Simulation summary

MnFeV4O12 (space group C2) by r2SCAN+U and HSE06 (remark: signs depend on the cell's orientation) => piezoelectric strain coefficient (d14) -1.6 pC/N, piezoelectric strain coefficient (d16) 2.7 pC/N, piezoelectric strain coefficient (d21) 0.0 pC/N, piezoelectric strain coefficient (d22) -1.1 pC/N, piezoelectric strain coefficient (d23) 0.2 pC/N, piezoelectric strain coefficient (d25) 0.5 pC/N
Nd3AgSiSe7 (space group P63), at 300 K by r2SCAN+rVV10 => lattice thermal conductivity (a) 1.3 W/(m K), lattice thermal conductivity (b) 1.3 W/(m K), lattice thermal conductivity (c) 2.3 W/(m K)
Ba2CrWO6 (space group I4/mmm), at 600 K by r2SCAN+U => lattice thermal conductivity within one 100 nm grain (a) 2.4 W/(m K), lattice thermal conductivity within one 100 nm grain (b) 2.4 W/(m K), lattice thermal conductivity within one 100 nm grain (c) 1.4 W/(m K)
beta-As2Te3 (space group R-3m), holes by HSE06+SOC => Seebeck coefficient at 900 K (doping 1e+18 per cm³) -62 μV/K, Seebeck coefficient at 900 K (doping 1e+19 per cm³) 110 μV/K, Seebeck coefficient at 900 K (doping 1e+20 per cm³) 252 μV/K, Seebeck coefficient at 900 K (doping 1e+21 per cm³) 122 μV/K
SrSbF5 (space group Pbcm) by r2SCAN => highest mode slope 1.8 cm-1/GPa, highest mode Gruneisen parameter 0.15, least Gruneisen parameter of modes from 50 cm-1 0.04, bulk modulus 44 GPa
Cu2HgSnTe4 (space group I-42m) by r2SCAN+rVV10 => mean phonon frequency 111 cm-1, Debye temperature of the mean phonon frequency 214 K, widest phonon gap 0 cm-1, zero point energy 20.7 meV/atom, isochoric specific heat at 298 K 0.203 J/(g K)
AgMg2InSe4 (space group Cm) by r2SCAN+rVV10 => rms displacement along one axis at 0 K (Ag) 0.060 Å, rms displacement along one axis at 0 K (Mg) 0.063 Å, rms displacement along one axis at 0 K (In) 0.045 Å, rms displacement along one axis at 0 K (Se) 0.048 Å
BaNiN3 (space group C2/m) by r2SCAN => strongest infrared line 1906 cm-1, strongest infrared line's intensity 5886 km/mol, total infrared intensity 7111 km/mol, highest polar longitudinal frequency 1985 cm-1
Sr2ZnTeO6 (space group C2/m) by r2SCAN => electronic permittivity 3.92, ionic permittivity 12.9, refractive index 1.98, birefringence 0.013, reflectance below the gap 0.108, electronic polarisability 14.8 Å³ per formula unit
AuSb2F12 (space group P-1) by r2SCAN+rVV10 => volume 14 Å³/atom
Ba4Se3S (space group Pmmm) by r2SCAN and r2SCAN+rVV10 => highest polar longitudinal frequency 217 cm-1
CaFeTeO6 (space group P312) by r2SCAN+U (remark: Force constants that were fitted to randomly displaced supercells do give a clearly imaginary mode, which these waves may have missed) => rms displacement at 298 K (O, c) 0.092 Å, rms displacement at 298 K (O, perpendicular to c) 0.086 Å
Y2Ru (space group I4/mcm) by r2SCAN => superconducting gap 0.019 meV, London penetration depth 70 nm, coherence length 3400 nm, Sommerfeld coefficient with phonon enhancement 5.5 mJ/(K² mol of formula units), states of both spins at Fermi level 0.56 per eV per atom, plasma energy 3.3 eV
BaGe7P12 (space group R-3) by r2SCAN+SOC (remark: The undoped crystal's own electrons and holes change the coefficient by 10 μV/K or more up to 10¹⁸ per cm³ at 900 K, and the second set's often at heavier doping and lower temperature too. Those values hang on the gap, and on giving electrons and holes the same relaxation time. r2SCAN usually makes a gap too narrow. HSE06 gives these bands a gap of 1.62 eV) => undoped conductivity over relaxation time (900 K) 0.0069 ×10¹⁸ per Ω m s
SrAl2S4 (space group Cccm), holes by r2SCAN+SOC => highest power factor over relaxation time (300 K) 20 ×10¹⁰ W/(m K² s), highest power factor over relaxation time (600 K) 38 ×10¹⁰ W/(m K² s), highest power factor over relaxation time (900 K) 47 ×10¹⁰ W/(m K² s)
CaAu2GeSe2S2 (space group C2) by r2SCAN and r2SCAN+rVV10 => electronic permittivity 6.69, ionic permittivity 7.73, refractive index 2.59, birefringence 0.310, reflectance below the gap 0.196, electronic polarisability 30.6 Å³ per formula unit